Simulation summary

ZnInAlS4(11-20) surface (R3m) (4.0 Å thick) was studied in HSE06 hybrid DFT, where its ionization potential equals 6.58 eV.